Computed values

PBEsol gives Tl2PdHgBr6 [C2/m] (constrained to the Tl2PdHgCl6 lattice) (remark: doubtful) an average high-frequency dielectric constant of 7.703 and a mean long-wavelength refractive index of 2.776.
PET-OMat-S (machine-learned potential) gives LaTaN2Te [P4mm] an average volume per atom of 20.9 Å³/atom.
r2SCAN gives Rb2NaAsBr2Cl4 [I4/mmm] a mass density of 3.178 g cm⁻³, an average nearest-neighbor distance of 2.782 Å, a lattice parameter a of 7.362 Å, a cell parameter along the c axis of 11.00 Å and an average nearest-neighbor distance at the 12-coordinate Rb site of 3.753 Å.
r2SCANh predicts that CaGa2S3Se [P1] has a calculated E_gap of 4.05 eV.
PBEsol predicts that SnGeSTe [Pm] (biaxial ε∥ = -0.5%, (100) plane) (remark: without LO-TO splitting) has a maximum zone-center phonon frequency (no LO-TO splitting) of 220 cm^-1.
HSE06 gives ZnHfN2 [I4_1/amd] an E_f of -1.08 eV atom⁻¹.
DD-r2SCANH gives LaSCl [Pnma] a calculated minimum direct band gap of 3.230 eV.
PET-OMAD-S (machine-learned potential) gives RuIn2 [Fddd] a Hill shear modulus of 46.47 GPa, an E_VRH of 124.6 GPa, a Poisson's ratio νH in the Hill approximation of 0.340, a polycrystalline longitudinal sound velocity of 4.343 km/s, a transverse elastic wave velocity in the polycrystal of 2.136 km/s and a Debye temperature ΘD from the average sound velocity of 272.6 K.